{"compound": "LaCuZnGe₂", "space_group": "I4̄m2, no. 119", "method": "r2SCAN", "interband contribution to ε_2 at 0.5 eV": 24, "interband contribution to ε_2 at 0.75 eV": 25, "interband contribution to ε_2 at 1 eV": 31, "interband contribution to ε_2 at 1.25 eV": 29, "interband contribution to ε_2 at 1.5 eV": 24, "interband contribution to ε_2 at 2 eV": 21}
{"compound": "Sr₂CuAu₄Ge₃", "space_group": "P4̄m2, no. 115", "method": "r2SCAN", "interband contribution to ε_2 at 0.5 eV": 65, "interband contribution to ε_2 at 0.75 eV": 31, "interband contribution to ε_2 at 1 eV": 19, "interband contribution to ε_2 at 1.25 eV": 16, "interband contribution to ε_2 at 1.5 eV": 15, "interband contribution to ε_2 at 2 eV": 17}
{"compound": "YbSe₂", "space_group": "P4/nmm, no. 129", "method": "r2SCAN", "interband contribution to ε_2 at 3 eV": 1.4, "interband contribution to ε_2 at 5 eV": 9.0}
{"compound": "YNi₄In₈", "space_group": "I4/mmm, no. 139", "method": "r2SCAN", "interband contribution to ε_2 at 3 eV": 17, "interband contribution to ε_2 at 5 eV": 9.1}
{"compound": "Mn₂RuIr", "space_group": "P4/mmm, no. 123", "method": "r2SCAN", "interband contribution to ε_2 at 3 eV": 27, "interband contribution to ε_2 at 5 eV": 7.9}
{"compound": "PdIn4", "space_group": "P4/mmm", "method": "r2SCAN", "interband contribution to ε_2 at 0.5 eV": 91, "interband contribution to ε_2 at 0.75 eV": 53, "interband contribution to ε_2 at 1 eV": 27, "interband contribution to ε_2 at 1.25 eV": 23, "interband contribution to ε_2 at 1.5 eV": 25, "interband contribution to ε_2 at 2 eV": 16}
{"compound": "Ti₄MoRh₃", "space_group": "I4/mmm, no. 139", "method": "r2SCAN", "interband contribution to ε_2 at 3 eV": 22, "interband contribution to ε_2 at 5 eV": 12}
{"compound": "CaLa3P4", "space_group": "Pm-3m", "method": "r2SCAN+rVV10", "interband contribution to ε_2 at 0.5 eV": 13, "interband contribution to ε_2 at 0.75 eV": 5.2, "interband contribution to ε_2 at 1 eV": 5.4, "interband contribution to ε_2 at 1.25 eV": 7.5, "interband contribution to ε_2 at 1.5 eV": 6.3, "interband contribution to ε_2 at 2 eV": 4.8}
{"compound": "HfPt₅", "space_group": "Cmmm, no. 65", "method": "r2SCAN", "interband contribution to ε_2 at 0.5 eV": 107, "interband contribution to ε_2 at 0.75 eV": 46, "interband contribution to ε_2 at 1 eV": 34, "interband contribution to ε_2 at 1.25 eV": 24, "interband contribution to ε_2 at 1.5 eV": 22, "interband contribution to ε_2 at 2 eV": 25}
{"compound": "La2Al7", "space_group": "P-3m1", "method": "r2SCAN", "interband contribution to ε_2 at 0.5 eV": 81, "interband contribution to ε_2 at 0.75 eV": 70, "interband contribution to ε_2 at 1 eV": 42, "interband contribution to ε_2 at 1.25 eV": 39, "interband contribution to ε_2 at 1.5 eV": 36, "interband contribution to ε_2 at 2 eV": 33}
{"compound": "SrPd2Zn4", "space_group": "P42/mnm", "method": "r2SCAN", "interband contribution to ε_2 at 0.5 eV": 44, "interband contribution to ε_2 at 0.75 eV": 24, "interband contribution to ε_2 at 1 eV": 19, "interband contribution to ε_2 at 1.25 eV": 18, "interband contribution to ε_2 at 1.5 eV": 14, "interband contribution to ε_2 at 2 eV": 15}
{"compound": "MgTi₃Rh₄", "space_group": "R3̄m, no. 166", "method": "r2SCAN", "interband contribution to ε_2 at 0.5 eV": 49, "interband contribution to ε_2 at 0.75 eV": 24, "interband contribution to ε_2 at 1 eV": 22, "interband contribution to ε_2 at 1.25 eV": 22, "interband contribution to ε_2 at 1.5 eV": 20, "interband contribution to ε_2 at 2 eV": 17}
{"compound": "Zr₂Zn₂In", "space_group": "P4/mbm, no. 127", "method": "r2SCAN", "interband contribution to ε_2 at 0.5 eV": 18, "interband contribution to ε_2 at 0.75 eV": 38, "interband contribution to ε_2 at 1 eV": 42, "interband contribution to ε_2 at 1.25 eV": 39, "interband contribution to ε_2 at 1.5 eV": 26, "interband contribution to ε_2 at 2 eV": 19}
{"compound": "Ti₂Pd₄Pt", "space_group": "C2/m, no. 12", "method": "r2SCAN", "interband contribution to ε_2 at 3 eV": 33, "interband contribution to ε_2 at 5 eV": 6.9}
{"compound": "Y3Ni2Pd", "space_group": "P4/mmm", "method": "r2SCAN", "interband contribution to ε_2 at 0.5 eV": 15, "interband contribution to ε_2 at 0.75 eV": 7.7, "interband contribution to ε_2 at 1 eV": 13, "interband contribution to ε_2 at 1.25 eV": 15, "interband contribution to ε_2 at 1.5 eV": 14, "interband contribution to ε_2 at 2 eV": 9.6}
{"compound": "Ta₃Fe₂Ru", "space_group": "P4/mmm, no. 123", "method": "r2SCAN", "interband contribution to ε_2 at 3 eV": 21, "interband contribution to ε_2 at 5 eV": 15}
{"compound": "Ca₃AgO₄", "space_group": "Pm3̄m, no. 221", "method": "r2SCAN", "interband contribution to ε_2 at 3 eV": 0.28, "interband contribution to ε_2 at 5 eV": 2.3}
{"compound": "ScMnCo₄", "space_group": "F4̄3m, no. 216", "method": "r2SCAN", "interband contribution to ε_2 at 3 eV": 14, "interband contribution to ε_2 at 5 eV": 7.2}
{"compound": "Sc₃Cu₂Ga₄", "space_group": "C2/m, no. 12", "method": "r2SCAN", "interband contribution to ε_2 at 3 eV": 13, "interband contribution to ε_2 at 5 eV": 11}
{"compound": "CsCl-type LaIn", "space_group": "Pm-3m", "method": "r2SCAN", "interband contribution to ε_2 at 3 eV": 9.3, "interband contribution to ε_2 at 5 eV": 5.0}
{"compound": "YMg₃Cu", "space_group": "Cmmm, no. 65", "method": "r2SCAN", "interband contribution to ε_2 at 3 eV": 7.1, "interband contribution to ε_2 at 5 eV": 4.0}
{"compound": "Ti₂MoRu", "space_group": "P4/mmm, no. 123", "method": "r2SCAN", "interband contribution to ε_2 at 3 eV": 24, "interband contribution to ε_2 at 5 eV": 14}
{"compound": "Mg₂ZnGa₉", "space_group": "P4/mmm, no. 123", "method": "r2SCAN", "interband contribution to ε_2 at 0.5 eV": 159, "interband contribution to ε_2 at 0.75 eV": 159, "interband contribution to ε_2 at 1 eV": 142, "interband contribution to ε_2 at 1.25 eV": 72, "interband contribution to ε_2 at 1.5 eV": 41, "interband contribution to ε_2 at 2 eV": 19}
{"compound": "Sc₂CuGa₉", "space_group": "P4/mmm, no. 123", "method": "r2SCAN", "interband contribution to ε_2 at 0.5 eV": 72, "interband contribution to ε_2 at 0.75 eV": 72, "interband contribution to ε_2 at 1 eV": 73, "interband contribution to ε_2 at 1.25 eV": 64, "interband contribution to ε_2 at 1.5 eV": 63, "interband contribution to ε_2 at 2 eV": 39}
{"compound": "RhIrPt", "space_group": "I4mm, no. 107", "method": "r2SCAN", "interband contribution to ε_2 at 0.5 eV": 170, "interband contribution to ε_2 at 0.75 eV": 121, "interband contribution to ε_2 at 1 eV": 73, "interband contribution to ε_2 at 1.25 eV": 54, "interband contribution to ε_2 at 1.5 eV": 40, "interband contribution to ε_2 at 2 eV": 32}
{"compound": "Ca2CoO4", "space_group": "Immm", "method": "r2SCAN+U", "interband contribution to ε_2 at 0.5 eV": 4.5, "interband contribution to ε_2 at 0.75 eV": 3.1, "interband contribution to ε_2 at 1 eV": 3.2, "interband contribution to ε_2 at 1.25 eV": 5.0, "interband contribution to ε_2 at 1.5 eV": 5.7, "interband contribution to ε_2 at 2 eV": 5.5}
{"compound": "Sr2Pd3Bi4", "space_group": "Fmmm", "method": "r2SCAN+rVV10", "interband contribution to ε_2 at 3 eV": 12, "interband contribution to ε_2 at 5 eV": 7.1}
{"compound": "TiSb2", "space_group": "I4/mcm", "method": "r2SCAN", "interband contribution to ε_2 at 0.5 eV": 36, "interband contribution to ε_2 at 0.75 eV": 28, "interband contribution to ε_2 at 1 eV": 24, "interband contribution to ε_2 at 1.25 eV": 27, "interband contribution to ε_2 at 1.5 eV": 27, "interband contribution to ε_2 at 2 eV": 33}
{"compound": "LiErGe", "space_group": "P6̄2m, no. 189", "method": "r2SCAN", "interband contribution to ε_2 at 3 eV": 15, "interband contribution to ε_2 at 5 eV": 6.8}
{"compound": "Ti₃Rh₁₂Sn", "space_group": "P4/mmm, no. 123", "method": "r2SCAN", "interband contribution to ε_2 at 3 eV": 25, "interband contribution to ε_2 at 5 eV": 7.1}
{"compound": "Zr₃PdPt₂Ga₂Al", "space_group": "Amm2, no. 38", "method": "r2SCAN", "interband contribution to ε_2 at 0.5 eV": 8.9, "interband contribution to ε_2 at 0.75 eV": 21, "interband contribution to ε_2 at 1 eV": 34, "interband contribution to ε_2 at 1.25 eV": 26, "interband contribution to ε_2 at 1.5 eV": 24, "interband contribution to ε_2 at 2 eV": 31}
{"compound": "TaRh6Pt2", "space_group": "C2/m", "method": "r2SCAN", "interband contribution to ε_2 at 3 eV": 21, "interband contribution to ε_2 at 5 eV": 6.7}